NbTa4VC6 (space group P3m1, No. 156) by rMS-RPBEl → E_f -0.56 eV/atom
GaBa2 (space group I4/mcm, No. 140) by DFT (PBEsol) → E_f -0.22 eV/atom
C4S6 (space group P21/c, No. 14) by rVV10 → E_f 0.17 eV/atom
ordered CuTe0.5S0.5 (space group Cmc21, No. 36) by PET-OMAD-S (machine-learned potential) → E_f -0.04 eV/atom
TlRbCs2F4 (space group P2/m, No. 10) by hybrid DFT (HSE06) → E_f -2.45 eV/atom
Y4N2S2Se (space group C2/m, No. 12) by hybrid DFT (HSE06) → E_f -2.10 eV/atom
ordered Rb0.5K0.5AuC2 (space group P-4m2, No. 115) by DFT-LDA → E_f 0.33 eV/atom
ordered Mg0.25Cd0.25Zn0.5Se (space group P-42m, No. 111) by BLYP (remark: doubtful: it includes the strain energy of another functional's geometry) → E_f -0.91 eV/atom
Ta5Pt (space group C2/m) by AM05 (remark: doubtful: it includes the strain energy of another functional's geometry) → E_f -0.26 eV/atom
IrYH6 (space group R-3m, No. 166) by DFT (PBEsol) → E_f -0.51 eV/atom
rhombohedral BiAlO3 (space group R3c) by hybrid DFT (HSE06) (remark: doubtful: it includes the strain energy of another functional's geometry) → E_f -2.13 eV/atom
MgPbF6 (space group R-3) by SevenNet-l3i5 (machine-learned potential) → E_f -2.58 eV/atom
Mo2TiCN2 (space group Cm, No. 8) by DFT (r2SCAN) → E_f -0.87 eV/atom
Ca3MgSr2Ba6 (space group Imm2, No. 44) by DFT-LDA (remark: doubtful: it includes the strain energy of another functional's geometry) → E_f 0.03 eV/atom
Cd2SbAsS4Br2 (space group Cm, No. 8) by DFT (PBEsol) → E_f -0.53 eV/atom
CaTlNaS2 (space group C2/m, No. 12) by DFT (r2SCAN) → E_f -1.38 eV/atom
CdBa2O3 (space group P-3m1, No. 164) by DFT-LDA (remark: doubtful: it includes the strain energy of another functional's geometry) → E_f -2.19 eV/atom
SnPb2MgSe4 (space group P2/m, No. 10) by DFT (r2SCAN) → E_f -0.77 eV/atom
YZrNi4Al2 (space group P-6m2) by DFT (r2SCAN) → E_f -0.59 eV/atom
InCdPS (space group R3m, No. 160) by DFT (PBEsol) → E_f -0.40 eV/atom
Ta2W4Nb (space group R-3m) by PET-MAD-S 1.6 (machine-learned potential) → E_f -0.06 eV/atom
Zn2AuZr (space group P4/mmm, No. 123) by PET-OMAD-S (machine-learned potential) → E_f -0.31 eV/atom
In2TeSSe (space group Cc) by DFT (PBEsol) → E_f -0.40 eV/atom
MoTiGe2 (space group Imm2, No. 44) by hybrid DFT (HSE06) → E_f -0.16 eV/atom